Computed values

Q: What does rev-vdW-DF2 give for an ordered monolayer of the phosphonic acid C12H24F3O3P (R-PO(OH)2 → RPO3H* + ½ H2, R = 12,12,12-trifluorododecyl) on pristine Cu(111) (1-molecule cell, 3.64 molecules/nm²) (remark: not checked against measurements)?
A: The ΔE_rxn per molecule (vs uncoated surface + gas, negative if favourable) is -2.25 eV, the SAM formation energy per area vs the unfunctionalized surface and gas-phase precursor (favorable when negative) is -8.2 eV/nm² and the substrate workfunction (WF) before SAM deposition is 5.07 eV.

Q: What does optB88-vdW on rev-vdW-DF2 geometries give for an ordered monolayer of the thiol C12H26S (R-SH → RS* + H*, R = dodecyl, H* on a surface anion) on adsorbate-free α-Al2O3(0001) (1-molecule cell, 2.56 molecules/nm²) (remark: not checked against measurements)?
A: The ΔE_rxn per molecule (vs uncoated surface + gas, negative if favourable) is -2.81 eV.

Q: What does optB88-vdW on rev-vdW-DF2 geometries give for an ordered monolayer of the phosphonic acid C11H25O4P (R-PO(OH)2 → RPO3H* + ½ H2, R = 11-hydroxyundecyl) on bare Mo(110) (4.09 molecules per nm², 2 per cell) (remark: not checked against measurements)?
A: The ΔE_rxn per molecule (vs uncoated surface + gas, negative if favourable) is -4.17 eV.

Task: estimate the r2SCAN+rVV10 on rev-vdW-DF2 geometries result for an ordered monolayer of the phosphonic acid C8H19O3P (R-PO(OH)2 → RPO3H* + ½ H2, R = octyl) on pristine Ru(0001) (2-molecule cell, 4.54 molecules/nm²) (remark: not checked against measurements).
Answer: ΔE_rxn per molecule (vs uncoated surface + gas, negative if favourable) -3.02 eV and substrate workfunction (WF) before SAM deposition 5.16 eV

Task: estimate the optB88-vdW on rev-vdW-DF2 geometries result for an ordered monolayer of the thiol C11H22S (R-SH → RS* + ½ H2, R = undec-10-enyl) on bare W(110) (4.04 molecules per nm², 2 per cell) (remark: not checked against measurements).
Answer: ΔE_rxn per molecule (vs uncoated surface + gas, negative if favourable) -3.47 eV

Task: estimate the rev-vdW-DF2 result for an ordered monolayer of the thiol C12H26S (R-SH → RS* + H*, R = dodecyl, H* on a surface anion) on clean (001) surface of monoclinic HfO2 (2-molecule cell, 2.53 molecules/nm²) (remark: not checked against measurements; includes a rearrangement of the surface).
Answer: ΔE_rxn per molecule (vs uncoated surface + gas, negative if favourable) -2.47 eV and SAM formation energy per area vs the unfunctionalized surface and gas-phase precursor (favorable when negative) -6.2 eV/nm²

Q: What does optB88-vdW on rev-vdW-DF2 geometries give for an ordered monolayer of the phosphonic acid C12H11O3P (R-PO(OH)2 → RPO3H* + H*, R = biphenyl-4-yl, H* on a surface anion) on clean (001) surface of monoclinic WO3 (1-molecule cell, 1.84 molecules/nm²) (remark: not checked against measurements; protons moved, so the layer isn't quite the equation's product)?
A: The ΔE_rxn per molecule (vs uncoated surface + gas, negative if favourable) is -2.82 eV.

Q: What does r2SCAN+rVV10 on rev-vdW-DF2 geometries give for an ordered monolayer of the phosphonic acid C8H19O3P (R-PO(OH)2 → RPO3H* + H*, R = octyl, H* on a surface anion) on bare rutile TiO2(110) (2-molecule cell, 3.49 molecules/nm²) (remark: not checked against measurements; sensitive to the slab's thickness; protons moved, so the layer isn't quite the equation's product)?
A: The ΔE_rxn per molecule (vs uncoated surface + gas, negative if favourable) is -3.20 eV.

Q: What does BEEF-vdW on rev-vdW-DF2 geometries give for an ordered monolayer of the sulfonic acid C12H26O3S (R-SO3H → RSO3* + H*, R = dodecyl, H* on a surface anion) on adsorbate-free Cu2O(111) (3-molecule cell, 4.84 molecules/nm²) (remark: not checked against measurements; a non-stoichiometric surface may be more stable; not every molecule is bonded to the surface; protons moved, so the layer isn't quite the equation's product; includes a rearrangement of the surface)?
A: The ΔE_rxn per molecule (vs uncoated surface + gas, negative if favourable) is -1.99 eV.